Simulation summary

With HSE06 on r2SCAN geometries, we obtain for an H atom (neighbours Ga at 1.53 Å (which has 3 O); nearest O at 2.40 and 2.64 Å) at interstitial H (charge -1; as H on metal; nearest metals Ga at 1.5 Å, In at 3.0 Å, Ga at 3.2 Å, Ga at 3.4 Å and Ga at 3.5 Å) in InGaZnO4 (amorphous, low density, 4.75 g/cm³) (remark: such values missed their lab check, which had only other elements; a learned potential made the glass; usually not the lowest form at this charge) a ²H QCC (C_Q) of 0.077 MHz and a quadrupole asymmetry parameter η of 0.04.